Within LAK on r²SCAN geometries, an In atom (bonded to 6 O; 3.78 Å from the defect) at interstitial H (charge -1; as a hydroxyl; nearest metals In at 2.7 Å, In at 2.8 Å, In at 2.8 Å, In at 3.0 Å and In at 3.0 Å) in amorphous oxide with a metal composition of In:Ga:Zn = 10:1:1 (remark: such values missed their lab check, which had only other elements; a learned potential made the glass; metals trap two of the electrons, and in HSE06 such forms are almost never as stable as charge +1; includes a lasting rearrangement of the glass) is found to have a quadrupole coupling C_Q of ¹¹⁵In of 356 MHz. Within HSE06 on r²SCAN geometries, an In atom (with a share of the trapped electrons; neighbours O at 2.10, 2.24, 2.25 and 2.33 Å; nearest metal Zn at 2.58 Å; 2.61 Å from the defect) at interstitial H (charge -1; as a hydroxyl; nearest metals In at 2.5 Å, In at 2.6 Å, In at 2.6 Å, Ga at 2.7 Å and Zn at 3.0 Å) in amorphous oxide with a metal composition of In:Ga:Zn = 5:1:3 (remark: such values missed their lab check, which had only other elements; a learned potential made the glass; it may ionize in a larger cell; metals trap two of the electrons, and in HSE06 such forms are almost never as stable as charge +1) is found to have a quadrupole coupling C_Q of ¹¹⁵In of 232 MHz and a field-gradient asymmetry η of 0.71. Within HSE06 on r²SCAN geometries, an In atom (bonded to 5 O; 2.83 Å from the defect) at interstitial H (charge -1; as a hydroxyl; nearest metals In at 2.5 Å, In at 2.6 Å, In at 2.8 Å, In at 2.9 Å and In at 3.0 Å) in amorphous In2O3 (remark: such values missed their lab check, which had only other elements; a learned potential made the glass; it may ionize in a larger cell; metals trap two of the electrons, and in HSE06 such forms are almost never as stable as charge +1; includes a lasting rearrangement of the glass) is found to have a quadrupole coupling C_Q of ¹¹⁵In of -282 MHz. An In atom (bonded to 5 O at 2.06 to 2.15 Å) in amorphous In-Ga-Zn oxide (In:Ga:Zn = 3:2:1) (defect-free, quenched sample 6) was studied in r2SCAN (remark: such values missed their lab check, which had only other elements; a learned potential made the glass), where its quadrupole coupling C_Q of ¹¹⁵In equals 196 MHz and its field-gradient asymmetry η equals 0.77. An In atom (with a share of the trapped electrons; neighbours O at 2.05, 2.12 and 2.35 Å; nearest metal In at 2.77 Å; 2.67 Å from the defect) at interstitial H (charge -1; as a hydroxyl; nearest metals Zn at 2.4 Å, Zn at 2.5 Å, In at 2.7 Å, In at 2.8 Å and In at 3.0 Å) in a-InZnO (In:Zn = 2:1) was studied in HSE06 on r²SCAN geometries (remark: such values missed their lab check, which had only other elements; a learned potential made the glass; metals trap two of the electrons, and in HSE06 such forms are almost never as stable as charge +1; includes a lasting rearrangement of the glass), where its quadrupole coupling C_Q of ¹¹⁵In equals -462 MHz and its field-gradient asymmetry η equals 0.74. Within HSE06 on r²SCAN geometries, an In atom (bonded to 5 O; 3.18 Å from the defect) at interstitial H (charge -1; as H on metal; nearest metals In at 1.9 Å, In at 1.9 Å, In at 3.2 Å, In at 3.2 Å and In at 3.5 Å) in a-InZnO (In:Zn = 5:1) (remark: such values missed their lab check, which had only other elements; a learned potential made the glass; usually not the lowest form at this charge; includes a lasting rearrangement of the glass) is found to have a quadrupole coupling C_Q of ¹¹⁵In of 203 MHz. An In atom (bonded to 6 O at 2.09 to 2.30 Å) in amorphous oxide with a metal composition of In:Ga:Zn = 5:1:6 (defect-free, melt-quenched sample 7) was studied in r2SCAN (remark: such values missed their lab check, which had only other elements; a learned potential made the glass), where its quadrupole coupling C_Q of ¹¹⁵In equals -167 MHz and its field-gradient asymmetry η equals 0.48. An In atom (bonded to 6 O at 2.13 to 2.32 Å) in amorphous In-Ga oxide (In:Ga = 2:1) (defect-free, quenched sample 6) was studied in HSE06 on r²SCAN geometries (remark: such values missed their lab check, which had only other elements; a learned potential made the glass), where its quadrupole coupling C_Q of ¹¹⁵In equals -176 MHz.